Calculated properties

| formula | space group | functional | a-axis length [Å] | lattice constant c [Å] |
|---|---|---|---|---|
| CaCuIn | P31m | r2SCAN meta-GGA | 7.413 | 4.160 |
| HfNb2Cr2N5 | R3m, no. 160 | r2SCAN meta-GGA | 3.073 | 37.50 |